The (100) surface of Ta2NbMo8 (C2/m) (7.8 Å film) was studied in HSE06, where its DOS within ~0.2 eV of E_F equals 0.850 states/eV per atom.

The (110) facet of Mo8Ru (#139) (film 13.2 angstroms in thickness) was studied in PBEsol (remark: doubtful), where its DOS within ~0.2 eV of E_F equals 1.040 states/eV per atom.

Within PBEsol, the (10-10) surface of Sc3IrGa2Al3 (P-62m) (23.0 Å film) is found to have a DOS within ~0.2 eV of E_F of 0.519 states/eV per atom.

ZrFeNiSi2 (#119) was studied in PBEsol, where its DOS within ~0.2 eV of E_F equals 0.594 states/eV per atom, its Voigt–Reuss–Hill shear modulus equals 108.9 GPa, its Hill-averaged Young's modulus equals 275.3 GPa, its single-crystal elastic constant C11 equals 309.1 GPa, its single-crystal elastic constant C12 equals 131.9 GPa and its single-crystal elastic constant C13 equals 133.7 GPa.